We ran HISS on Ta8Cr (space group I4/mmm) and found that its calculated band-gap energy is 0.00 eV. When PbRb₂Ge₂Se₄ (space group C2/m) is calculated with mBJ, the calculated band-gap energy is 1.22 eV. We ran PBEsol on the (100) surface of Y4CSn2 (space group I4/mmm) (11.8 Å film) and found that its calculated band-gap energy is 0.00 eV. We ran HISS on a (100) thin film of BiCdBaF (roughly 9 angstroms thick, using the ordered phase's crystallographic axes) and found that its calculated band-gap energy is 1.09 eV. When the (100) surface plane of GaInCu₂Se₂Te₂ (space group C2) (5.9-Å-thick slab) is calculated with HISS+SOC, the calculated band-gap energy is 1.90 eV. We ran HSE06 on the (001) surface of V2TiO5 (space group Cmcm) (4.9 Å film) and found that its calculated band-gap energy is 2.18 eV. We ran HSE06 on the (001) surface plane of CuPd₈Ge₂ (space group Immm) (5.7-Å-thick slab) and found that its calculated band-gap energy is 0.00 eV. We ran HSE06 on the (100) surface plane of CdCs₂GeTe₄ (space group I4̄2m) (18.0-Å-thick slab) and found that its calculated band-gap energy is 1.80 eV. We ran PBEsol on the (100) surface plane of AlTa₄Ge (space group I422) (9.4-Å-thick slab) and found that its calculated band-gap energy is 0.00 eV. When the (0001) surface plane of Co₃Ta (space group P6₃/mmc) (4.1-Å-thick slab) is calculated with PBEsol+DMFT, the calculated band-gap energy is 0.00 eV. We ran r2SCAN on a (110) thin film of CuScSe₂ (≈11-Å-thick layer with the outermost Se substituted by S, indices in the ordered crystal's lattice basis) and found that its calculated band-gap energy is 1.22 eV. We ran PBEsol on the (110) surface plane of AuKC₂ (space group P4/mmm) (6.0-Å-thick slab) and found that its calculated band-gap energy is 2.22 eV.